Calculated properties

r2SCAN+rVV10 run on tetragonal O6Ti2V (P42/mnm) finished: density = 4.42 g/cm³, energy above competing phases = 26 meV/atom, cohesive energy = 6.66 eV/atom